Simulation summary

* Al1 Cu2 Mn1 Se4 [I-42m]: r2SCAN with spin–orbit coupling Mn orbital magnetic moment (spin quantization axis along c) 0.018 μ_B, Se orbital magnetic moment (spin quantization axis along c) 0.006 μ_B, Mn orbital magnetic moment (spin quantization axis along a) 0.015 μ_B, Se orbital magnetic moment (spin quantization axis along a) 0.006 μ_B
* Au1 Ir3 Si4 Y2 [P-4m2]: r²SCAN principal EFG component Vzz at the Au site 8.73 ×10²¹ V/m², (Vxx − Vyy)/Vzz at the Au site 0.00, modulus of the gold nuclear quadrupole coupling e²Qq/h 116 MHz, highest-frequency Au NQR line 57.8 MHz